Simulation summary

We ran DFT (PBEsol) on Ca2Nb2O7 (C2/m) (remark: doubtful) and found that its CBM effective mass is 2.37 m₀.
We ran r2SCAN meta-GGA on Au2CuAl (Cmmm) (on the lattice of Pd2CuAl) and found that its mean NN distance is 2.622 Å and its average Au-site bond length (12 nearest neighbors) is 2.698 Å.
We ran r2SCAN meta-GGA on Pb₂HgO₂Cl₂ (C2/m) and found that its atomic volume is 22.3 Å3/atom.
When Ca₃Mg₃Zn₂ (P6̄2m) is calculated with DFT (PBEsol), the B0 is 29 GPa.
We ran r2SCAN meta-GGA on SrLiBi (P-6m2) and found that its CBM effective mass is 0.58 m₀.
We ran HSE06 hybrid DFT on Mg₂ZnSe₂Te (I4̄m2) (in the Cd₂ZnSe₂Te lattice) and found that its computed lowest direct bandgap is 2.391 eV.
When ZnAg6Al (P-6m2) (on the lattice of MgAg6Al) is calculated with r2SCAN meta-GGA, the electronic DOS in a window of about ±0.2 eV centered on the Fermi energy is 0.312 states/eV per atom.
When RbCaH₂F (P4/mmm) ([100] axis strained uniaxially by +1.6%) is calculated with r2SCAN meta-GGA, the lattice parameter c is 4.455 Å, the mass density is 2.669 g/cm³, the mean NN distance is 2.428 Å, the d_min(Ca–first shell) is 2.227 Å, the maximum first-shell bond length around calcium is 2.282 Å and the average transverse strain is -0.188 %.